Calculated properties

- Ta at a (10-12)[1-210] STGB in hcp Ru, substitutional at Ru site, 2.92 solute atoms/nm²: r2SCAN + Landauer transport (remark: this method missed its lab check on pure metals' clean boundaries; may not be converged) impurity-induced excess boundary resistance (resistance × area) -0.005 fΩ m², resistance-area product 0.539 fΩ m², average probability of electron reflection 48.4 %, Landauer conductance per unit area 0.8974 ×10¹⁵ S/m²
- substitutional S on Sc sites at the Σ5 (210)[001] STGB in L1₂ Al3Sc, 2.68 at/nm² of solute: r2SCAN + Landauer transport (remark: this method missed its lab check on pure metals' clean boundaries; may not be converged) impurity-induced excess boundary resistance (resistance × area) 0.64 fΩ m², resistance-area product 2.18 fΩ m², average probability of electron reflection 55.6 %, Landauer conductance per unit area 0.2555 ×10¹⁵ S/m²
- fcc Cu asymmetric Σ75 grain boundary (3 -4 0)/(2 -11 10) (52.2°) with interstitial H, rank 78 among 151 sites, lowest MLIP energy first, solute density 1.04 nm⁻²: LAK + Landauer transport (remark: the same calculation in r2SCAN missed its lab check on pure metals' clean boundaries) impurity-induced excess boundary resistance (resistance × area) 0.029 fΩ m², resistance-area product 0.231 fΩ m², average probability of electron reflection 21.2 %, Landauer conductance per unit area 0.9185 ×10¹⁵ S/m²
- Si_Al substitution at the Σ3 (111)[1-10] STGB in CsCl-type NiAl, 3.52 at/nm² of solute: PBEsol + Landauer transport (remark: the same calculation in r2SCAN missed its lab check on pure metals' clean boundaries; may not be converged) impurity-induced excess boundary resistance (resistance × area) 0.084 fΩ m², resistance-area product 0.764 fΩ m², average probability of electron reflection 45.3 %, Landauer conductance per unit area 0.5931 ×10¹⁵ S/m²